Computed values

cubic yttrium(III) oxide, Si replacing Y, charge +2, spin 1/2, on the Y site with 6 O at a mean 2.28 Å, about C1 symmetry by HSE → total net spin on oxygen atoms 1.03 electrons, total net spin on silicon atoms 0.00 electrons, total net spin on yttrium atoms -0.03 electrons
zircon (ZrSiO₄), Y replacing Zr, charge +1, spin 1, about C1 symmetry by r²SCAN on HSE06 geometries → total net spin on oxygen atoms 2.08 electrons, total net spin on silicon atoms -0.03 electrons, total net spin on yttrium atoms 0.00 electrons, total net spin on zirconium atoms -0.05 electrons
wurtzite zinc(II) oxide, S replacing O, charge +1, spin 1/2, about C1 symmetry by PBEsol on HSE06 geometries (remark: this charge is never the stable one; not fully relaxed; probably depends on the cell's size; sensitive to the k-mesh) → total net spin on oxygen atoms 0.69 electrons, total net spin on sulfur atoms 0.09 electrons, total net spin on zinc atoms 0.22 electrons